* Si(110) with H termination away from the reaction site, reaction SiH3CH3(g) → SiH2CH3* + H* (dissociative adsorption; SiH2CH3 goes to the Ge atom and H to the Si atom) at two bonded surface atoms (bare Si and bare Ge), 1.25 nm² slab cell: transition-state theory on r²SCAN+rVV10 (remark: this method missed its lab check on barriers) common logarithm of the rate constant in s⁻¹ for the adsorbed reactant to cross the barrier at 800 °C 10.3, common logarithm of the rate constant in s⁻¹ for the adsorbed reactant to cross the barrier at 1000 °C 10.6
* mono-H-terminated Si(111), one H per top-layer Si, etch step (*Si)SiBr3 → *SiBr + SiBr2(g) (SiBr2 leaving), lateral cell area of 1.15 nm²: transition-state theory on HSE06-D3(BJ)//r²SCAN+rVV10 (remark: r2SCAN+rVV10 missed its lab check on barriers) log10(k/s⁻¹) for barrier crossing at 25 °C -16.0, log10(k/s⁻¹) for barrier crossing at 250 °C -3.5, log10(k/s⁻¹) for barrier crossing at 600 °C 3.1
* α-quartz SiO2(0001) with 9.7 geminal silanols per nm², etch step (*O)2SiF2 + H2O(g) + H2O(g) → (*O)SiF2(OH) + *OH + H2O(g) (H2O breaking the Si-O back bond, with a second H2O as the proton's relay), 1.44 nm² cell: transition-state theory on rev-vdW-DF2//r²SCAN+rVV10 (remark: r2SCAN+rVV10 missed its lab check on barriers) log10 of the rate constant in s⁻¹ for passage from the adsorbed state through the TS at 25 °C -11.8, log10 of the rate constant in s⁻¹ for passage from the adsorbed state through the TS at 250 °C -2.6, log10 of the rate constant in s⁻¹ for passage from the adsorbed state through the TS at 600 °C 2.1